DFT results

Q: What does r²SCAN+D3(BJ) give for the (11-20) surface of TaNbW4 in P-3m1 (9.0 Å film)?
A: The work function φ is 4.68 eV.

Q: What does DFT (r2SCAN) give for the (100) surface of TaIr2Ga in I4/mmm (4.0 Å film)?
A: The work function φ is 4.91 eV.

Q: What does r²SCAN+SOC give for Ir1 Rh2(001) in I41/amd (11.4 Å film)?
A: The work function φ is 5.36 eV.

Task: estimate the DFT (r2SCAN) result for Mo1 Ni2 Si3(11-20) in R3m (7.5 Å film).
Answer: work function φ 4.70 eV